When the reaction Co(Me-amd)2* + O* → Co(CH3NC(CH3)NCH2)(Me-amd)* + OH* on Co(0001) (Me-amd: N,N'-dimethylacetamidinate) is calculated with RPBE//rev-vdW-DF2 (remark: this method puts whole depositions too far uphill), the ΔE$_{rxn}$ (species adsorbed separately) is 0.57 eV.
When an F atom (in F5Mo; bonded to Mo, and to Ru of the surface; F-Mo 2.11 Å, F-surface Ru 2.16 Å; one of 2 alike) of the adsorbed product of the step MoF6 → MoF5* + F* on bare (0001)-oriented ruthenium surface (adsorption density 0.99 nm⁻²) is calculated with r2SCAN ΔSCF on r2SCAN+rVV10 geometries (remark: its lab check passed, but had no case like this; the product may have lower forms), the F 1s BE (vs. E$_F$, one-point calibration to experiment) is 683.33 eV.
We ran PBEsol ΔSCF on r2SCAN geometries on a substitutional arsenic impurity at the oxygen site (As$_{O}$) in α-alumina (charge -1, atom: O with 4 Al at 1.78 to 2.20 Å, 2.8 Å from the defect) (remark: such values missed their lab check) and found that its O 1s BE shift vs. pristine crystal is -1.15 eV.
When an O atom (bonded to 2 In and 1 Zn; 2.78 Å from the defect) at an O vacancy holding two H (charge 0; as two H on metals; the missing O was bonded to 2 In, 1 Ga and 1 Zn; nearest metals Zn at 2.0 Å, Ga at 2.4 Å, In at 2.5 Å, In at 2.5 Å and Ga at 3.3 Å) in reduced-density amorphous InGaZnO$_4$ (ρ = 4.75 g cm⁻³) is calculated with r2SCAN meta-GGA (remark: such values missed their lab check; a learned potential made the glass), the ¹⁷O quadrupolar coupling constant C_Q is 5.10 MHz and the quadrupolar asymmetry parameter η$_Q$ is 0.87.